Simulation summary

According to optB88-vdW, beta-Sn (space group I41/amd) (+1% uniaxial strain along [100]) has a calculated energy band gap of 0.0 eV. Experiment gives unstrained Sn (I41/amd) a band gap of 0 eV (a metal, no gap). According to PBEsol, ZnMg5O6 (space group P4/mmm) has a frequency of the lowest Γ-point optical mode (negative values denote imaginary frequencies) of 120.8 cm^-1, an average κL at room temperature of 20.45 W/m·K, a 300 K lattice thermal conductivity (LTC) transverse to the c axis of 23.77 W/m·K, a lattice thermal conductivity parallel to c (300 K) of 13.82 W/m·K and an isotopically pure lattice thermal conductivity κ_pure at room temperature, averaged over x, y and z of 21.46 W/m·K. According to r²SCAN+D3(BJ), LiNa2N9 (space group C2/m) has a static k value of 7. At the r²SCAN+D4 level, CuCl3 (space group C2/m) (under uniaxial strain of -3.6% in the [001] direction) shows a V/N of 21 Å3/atom. According to PET-OMAD-S (machine-learned potential), InZnTiHf (space group P4mm) (remark: without LO-TO splitting) has a highest-frequency Γ mode without LO–TO splitting of 232 cm^-1. At the r2SCAN level, GaIn3As2PSb (space group Cm) shows an enthalpy of formation of -0.3 eV/atom. At the HISS+SOC level, RaPbSO6 (space group P312) shows a calculated Eg^dir of 4.049 eV. According to PBEsol, Ga (space group Cmcm) (pressure: 12 GPa) (remark: doubtful) has an average electron speed at the Fermi level of 15.77 10⁵ m/s. At the r²SCAN+rVV10 level, Cd2Si2AsSb3 (space group C2) shows an enthalpy of formation of 0.0 eV/atom. At the AM05 level, MoW2 (space group Cmmm) shows a N(E) within ~0.2 eV of EF of 0.490 states/eV per atom. According to BEEF-vdW, BiInCl6 (space group P312) has a second-order elastic constant C33 of 16.86 GPa, a second-order elastic constant C44 of 1.86 GPa and a Poisson's ratio (Voigt–Reuss–Hill average) of 0.330. According to BEEF-vdW, Al2InAsSb2 (space group P3m1) has a V/N of 30 Å3/atom. According to LDA, La3Ge (space group Pm-3m) has a N(E) within ~0.2 eV of EF of 1.199 states/eV per atom, a modulus of rigidity (Hill average) of 29.09 GPa, a Young's modulus (Voigt–Reuss–Hill average) of 74.40 GPa, a second-order elastic constant C11 of 83.13 GPa, a second-order elastic constant C12 of 42.63 GPa and a second-order elastic constant C44 of 37.08 GPa. At the PBEsol level, Ag2MgSbS4 (space group I-42m) (remark: without LO-TO splitting) shows a highest-frequency Γ mode without LO–TO splitting of 314 cm^-1. At the r2SCAN level, AlV2 (space group Cmcm) (pressure: 3 GPa) shows a maximum distance from V to its first-shell neighbors of 3.143 angstrom and a volume strain εV of -1.733 %. At the r2SCAN level, Nb2InAlO8 (space group Cm) shows a bulk elastic modulus of 177 GPa. According to HSE06, AuCuAl (space group Ama2) has a calculated energy band gap of 0.0 eV. According to PET-MAD-S 1.6+D3(BJ) (machine-learned potential), ZrHf4S6Se4 (space group P3m1) has a frequency of the lowest Γ-point optical mode (negative values denote imaginary frequencies) of 11.88 cm^-1. According to MN15-L, RuW2 (space group P4/mmm) has a N(E) within ~0.2 eV of EF of 1.108 states/eV per atom. According to HSE06, Al3Co4Ge (space group P4/mmm) has a N(E) within ~0.2 eV of EF of 0.261 states/eV per atom, a spin polarisation in the vicinity of the Fermi level of 9.28 % and a maximum local spin moment of 0.976 μ_B. At the r²SCAN+rVV10 level, W2TaS2Se4 (space group P3m1) shows a N(E) within ~0.2 eV of EF of 0.438 states/eV per atom. At the HSE06 level, Hf2ScMgN (space group P4/mmm) shows a frequency of the lowest Γ-point optical mode (negative values denote imaginary frequencies) of 138.5 cm^-1. According to PBEsol, Na2CsSbSeS3 (space group Cm) has an isotropic aggregate VP of 3.004 km s⁻¹, an aggregate shear-wave velocity VS of 1.582 km s⁻¹ and a Debye characteristic temperature from elastic data of 169.5 K. At the HSE06 level, FeNaS3 (space group R-3) (+2% biaxial strain parallel to (0001), zero out-of-plane strain) shows a calculated energy band gap of 0.0 eV. At the optPBE-vdW level, CuPtYLa (space group Amm2) (lattice fixed to that of LaYPtPd) shows a N(E) within ~0.2 eV of EF of 0.817 states/eV per atom and an average electron speed at the Fermi level of 3.801 10⁵ m/s. At the r2SCAN level, Zn2Mg3O5 (space group R-3m) (-1.6% (0001) biaxial strain) shows a V/N of 9 Å3/atom. At the MACE-MPA-0 (machine-learned potential) level, Sc6Pt4AlGa (space group C2/m) shows a modulus of rigidity (Hill average) of 39.46 GPa, a Young's modulus (Voigt–Reuss–Hill average) of 105.7 GPa, a highest phonon frequency at q = 0 for the cell used in the calculation of 341.0 cm^-1, a mixing enthalpy with respect to Immm Sc3Pt2Al and Immm Sc3Pt2Ga of 1.841 meV atom⁻¹, a Poisson's ratio (Voigt–Reuss–Hill average) of 0.339 and an isotropic aggregate VP of 4.418 km s⁻¹. At the vdW-DF2 level, Al3NP2 (space group Imm2) (remark: without LO-TO splitting) shows a highest-frequency Γ mode without LO–TO splitting of 613 cm^-1. At the MS-B86bl level, BiCaS2Br (space group C2/m) shows a calculated energy band gap of 2.1 eV. At the PBEsol level, B3PAsSb (space group P3m1) shows a second-order elastic constant C13 of 42.95 GPa, a second-order elastic constant C33 of 327.4 GPa, a second-order elastic constant C44 of 103.0 GPa, a Poisson's ratio (Voigt–Reuss–Hill average) of 0.165, a hardness (Vickers, empirical estimate) of 17.26 GPa and an isotropic aggregate VP of 7.535 km s⁻¹. According to BLYP, Mo2ZrSiC4 (space group P3m1) (remark: doubtful: it includes the strain energy of another functional's geometry) has an enthalpy of formation of -0.1 eV/atom. At the PBEsol level, AgCu2Ru3 (space group P3m1) shows an enthalpy of formation of 0.3 eV/atom.